{"formula": "a-MgAl2O4", "case": "one N2 molecule, min.-energy site, 1 cell, d(center–nearest atom) = 1.59 Å in pristine glass, min. contact d(N···Mg) = 2.27 Å", "xc": "PBE0-D3(BJ) on r2SCAN+rVV10 geometries", "remark": "not checked against measurements; a learned potential made the glass; bonds of the glass change", "incorporation energy E_inc (free-gas reference, negative means bound) [eV]": 1.02}
{"formula": "Ni2Al3", "sg": "#164", "case": "yttrium incorporated on the nickel sublattice", "xc": "r2SCAN", "remark": "not checked against measurements", "Y impurity formation energy, referenced to bulk Y and bulk Ni [eV]": 3.39}
{"formula": "purple plague", "sg": "#225", "case": "platinum incorporated on the gold sublattice, chemical-potential range limited by precipitation of the pure elements or by vacancies forming spontaneously, without other compounds as competing phases", "xc": "optB86b-vdW on r2SCAN geometries", "remark": "not checked against measurements", "solution energy of Pt under Au-rich conditions, relative to bulk Pt [eV]": -1.50, "solution energy of Pt under Al-rich conditions, relative to bulk Pt [eV]": -2.82}
{"formula": "extra iridium atom in organosilicate glass (SiCOH) with one methyl group per three Si", "case": "q = 0, average of the lowest-energy sites of the cells", "xc": "PBEsol on r2SCAN geometries", "remark": "not checked against measurements; the glass is a bond-switching model", "solution energy relative to bulk Ir [eV]": 4.26, "solution energy relative to a free Ir atom [eV]": -4.11}
{"formula": "single interstitial P atom in a-NbN", "case": "starting positions at the largest voids, after relaxation, mean over sites", "xc": "PBEsol on r2SCAN geometries", "remark": "not checked against measurements; a learned potential made the glass; the glass settled further at some sites", "solution energy relative to bulk P [eV]": 0.58}
{"formula": "TaSi2", "sg": "P6222", "case": "La on Ta's site", "xc": "PBEsol on r2SCAN geometries", "remark": "not checked against measurements", "La impurity formation energy, referenced to bulk La and bulk Ta [eV]": 3.93}
{"formula": "zirconium disilicide", "sg": "#63", "case": "tin incorporated on the silicon sublattice, most stable of the symmetry-inequivalent sites, chemical-potential limits from the pure elements or the onset of spontaneous vacancies, other compounds neglected", "xc": "r2SCAN", "remark": "not checked against measurements", "solution energy of Sn under Zr-rich conditions, relative to bulk Sn [eV]": -0.25, "solution energy of Sn under Si-rich conditions, relative to bulk Sn [eV]": 0.54}
{"formula": "niobium diboride", "sg": "#191", "case": "oxygen trapped by the niobium vacancy, oxygen absorbed from gaseous O2 at a site bordered by 2 B, counting the cost of creating the vacancy by moving one Nb to its elemental phase", "xc": "RPBE on rescaled r2SCAN geometries", "remark": "not checked against measurements; the real crystal is probably full of vacancies, unlike this ideal one", "heat of solution without zero-point correction [eV]": 2.15, "heat of solution with the ZPE correction calculated in r2SCAN [eV]": 2.22}
{"formula": "an extra Rh atom in amorphous Zr2Al2O7", "case": "charge +2, Fermi level at mid-gap, mean over cells' lowest sites", "xc": "PBEsol on r2SCAN geometries", "remark": "not checked against measurements; a learned potential made the glass", "solution energy relative to bulk Rh [eV]": 2.63, "solution energy relative to a free Rh atom [eV]": -4.04}
{"formula": "OsAl", "sg": "#221", "case": "zinc incorporated on the aluminum sublattice, chemical-potential range limited by precipitation of the pure elements or by vacancies forming spontaneously, without other compounds as competing phases", "xc": "RPBE on r2SCAN geometries", "remark": "not checked against measurements", "solution energy of Zn under Os-rich conditions, relative to bulk Zn [eV]": 1.00, "solution energy of Zn under Al-rich conditions, relative to bulk Zn [eV]": 1.73}
{"formula": "an extra Mo atom in borophosphosilicate glass with three B and two P to 14 Si", "case": "charge +2, Fermi level at mid-gap, mean over cells' lowest sites", "xc": "DD-PBE0 on r2SCAN geometries", "remark": "not checked against measurements; the glass is a bond-switching model", "solution energy relative to a free Mo atom [eV]": -2.82}
{"formula": "an extra Re atom in amorphous W39Si23N38", "case": "relaxed from the largest voids, mean over sites", "xc": "PBEsol on r2SCAN geometries", "remark": "not checked against measurements; a learned potential made the glass; the glass settled further at some sites", "solution energy relative to bulk Re [eV]": 0.54}